DFT results

We ran r2SCAN+DMFT at 600 K with a fixed double counting on Fe4Ni15Ge in P4/mmm (remark: sensitive to the assumed scattering) and found that its paramagnet's power factor at 600 K by DMFT is 5.6 μW/(cm K²). We ran r2SCAN+DMFT at 600 K with a fixed double counting on MnNi7 in Fm-3m (remark: sensitive to the assumed scattering) and found that its paramagnet's power factor at 600 K by DMFT is 7.7 μW/(cm K²). We ran PBEsol+DMFT at 600 K on Cu3Mn2O4Se4Sr4 in Ibam, no. 72 (remark: sensitive to the assumed scattering) and found that its paramagnet's power factor at 600 K by DMFT is 0.6 μW/(cm K²). When CrTi4N5 in I4/mmm (double counting: fixed, bands: r2scan, kelvin: 600) is calculated with r2SCAN+DMFT at 600 K with a fixed double counting (remark: with mostly assumed scattering), the paramagnet's power factor at 600 K by DMFT is 0.0 μW/(cm K²) and the paramagnet's electronic thermal conductivity at 600 K by DMFT is 35.8 W/(m K). We ran r2SCAN+DMFT at 600 K with J = 0.9 eV on Bi5Ru2O12 in C2/m (j: 0.9, double counting: following, bands: r2scan, kelvin: 600) (remark: sensitive to the assumed scattering) and found that its paramagnet's power factor at 600 K by DMFT is 0.6 μW/(cm K²). When Mn2CoAl in F-43m is calculated with r2SCAN+DMFT at 600 K with a fixed double counting (remark: sensitive to the assumed scattering), the paramagnet's power factor at 600 K by DMFT is 0.8 μW/(cm K²). We ran r2SCAN+DMFT at 600 K with a fixed double counting on Fe2Al3Si in Fd-3m (remark: with mostly assumed scattering) and found that its paramagnet's power factor at 600 K by DMFT is 0.0 μW/(cm K²) and its paramagnet's electronic thermal conductivity at 600 K by DMFT is 15.5 W/(m K). We ran r2SCAN+DMFT at 600 K with a fixed double counting on C3Gd2Mn2 in C2/m, no. 12 (remark: with mostly assumed scattering) and found that its paramagnet's power factor at 600 K by DMFT is 0.1 μW/(cm K²) and its paramagnet's electronic thermal conductivity at 600 K by DMFT is 14.2 W/(m K). When CuO4Ru in Cmmm, no. 65 (double counting: following, bands: r2scan, kelvin: 600) is calculated with r2SCAN+DMFT at 600 K (remark: with mostly assumed scattering), the paramagnet's power factor at 600 K by DMFT is 0.1 μW/(cm K²) and the paramagnet's electronic thermal conductivity at 600 K by DMFT is 18.2 W/(m K). We ran r2SCAN+DMFT at 600 K with a fixed double counting on Fe7Co2 in P-3m1 and found that its paramagnet's power factor at 600 K by DMFT is 0.0 μW/(cm K²). We ran r2SCAN+DMFT at 600 K with a fixed double counting on Co5FeGa4 in R-3m, no. 166 (double counting: fixed, bands: r2scan, kelvin: 600) (remark: sensitive to the assumed scattering) and found that its paramagnet's power factor at 600 K by DMFT is 5.3 μW/(cm K²). We ran r2SCAN+DMFT at 600 K with a fixed double counting on Heusler Co2MnSi in Fm-3m, no. 225 and found that its paramagnet's power factor at 600 K by DMFT is 3.7 μW/(cm K²). When Co3GdSi2 in Imma, no. 74 is calculated with r2SCAN+DMFT at 600 K with a fixed double counting (remark: with mostly assumed scattering), the paramagnet's power factor at 600 K by DMFT is 0.0 μW/(cm K²) and the paramagnet's electronic thermal conductivity at 600 K by DMFT is 14.4 W/(m K). When FeNi6Ti in Fm-3m, no. 225 (double counting: fixed, bands: r2scan, kelvin: 600) is calculated with r2SCAN+DMFT at 600 K with a fixed double counting (remark: sensitive to the assumed scattering), the paramagnet's power factor at 600 K by DMFT is 6.3 μW/(cm K²). We ran PBEsol+DMFT at 600 K with a fixed double counting on CoRu in Pmma, no. 51 (double counting: fixed, bands: pbesol, kelvin: 600) (remark: with mostly assumed scattering) and found that its paramagnet's power factor at 600 K by DMFT is 2.7 μW/(cm K²) and its paramagnet's electronic thermal conductivity at 600 K by DMFT is 58.2 W/(m K).